compound & symmetry & case & theory & result \\
\hline
Sc2AgIn & Fm-3m & - & SevenNet-0 (machine-learned potential) & formation energy from the elements -0.4 eV atom⁻¹ \\
hexagonal GdNiAs & P63/mmc & - & PBEsol & minimum optical phonon frequency ω_min at the Γ point (imaginary modes negative) 58.03 cm⁻¹ \\
gamma-tellurium dioxide & - & +4.5% shear, axes [010] and [001] & r2SCAN & elastic strain energy 4.659 meV per atom; shear stress component 2.083 GPa \\
Mg2SSe & P3m1 & - & PBEsol & E − E(R-3m) 53.27 meV per atom \\